DFT results

Crystal  Symmetry  System  Method  Remark  Result
C₄H₁₂F₄O₂Se₂Sn₂  P1̄, no. 2  -  optB88-vdW  -  calculated Eg 3.7 eV
CrPt₆Al  P4/mmm, no. 123  at the lattice parameters of CrPt₆In  OFR2  -  density of states within about 0.2 eV of the Fermi energy 1.117 states/eV per atom; spin polarization ratio near the Fermi energy 42.48 %; maximum atom-resolved spin moment 2.990 Bohr magnetons
Co₄Pt₃Mn₂  C2/m, no. 12  -2.4% equibiaxial strain in (001)  DFT (PBEsol)  -  atomic volume 12 Å³/atom
ZrCu₂Sb  P6₃/mmc, no. 194  -  HSE06 hybrid DFT  -  formation energy -0.2 eV atom⁻¹
NbP2  C2/m  +1% biaxial strain in the (001) plane  optB88-vdW  -  atomic volume 17 Å³/atom
ZnHfO₃  R3c, no. 161  -  SevenNet-0 (machine-learned potential)  -  formation energy -2.7 eV atom⁻¹
Y₃O₂  R3̄m, no. 166  at the lattice parameters of Y₃N₂  r2SCAN meta-GGA  -  K0 81 GPa
W₂Mo₂S₂Te₅Se  Cm, no. 8  +3% equibiaxial strain in (001)  DFT-LDA  -  calculated Eg 0.5 eV
PtAgIr₆  P4/mmm, no. 123  -  rev-vdW-DF2  -  density of states within about 0.2 eV of the Fermi energy 1.499 states/eV per atom
Ba2FeO5  I4mm  spins up-up-down  SOGGA  doubtful: the average over energy may be far from the value at the Fermi level itself, and can even change the other way  density of states within about 0.4 eV of the Fermi energy 0.451 states/eV per atom
AgSc₂AsSe₂  I4̄m2, no. 119  -  PET-OMat-S (machine-learned potential)  -  formation energy -0.9 eV atom⁻¹
BeZn3Se4  I-42m  -  WC  -  calculated Eg 1.8 eV
Mn₄Si₇  P4̄c2, no. 116  under uniaxial strain of +0.8% in the [001] direction  r2SCAN meta-GGA  doubtful  mean electronic dielectric constant ε∞ 25.41; static refractive index n(0) averaged over directions 5.041
Ga₇As₄Sb₃  R3, no. 146  -  r2SCAN meta-GGA  -  K0 63 GPa
Al₄Ni₃Ag  P4̄m2, no. 115  under uniaxial strain of -0.8% in the [001] direction  CHGNet 0.3.0 (machine-learned potential)  -  atomic volume 13 Å³/atom
BeMnO₂  I4̄2d, no. 122  at the lattice parameters of BeCdO₂  HSE06 hybrid DFT  -  K0 113 GPa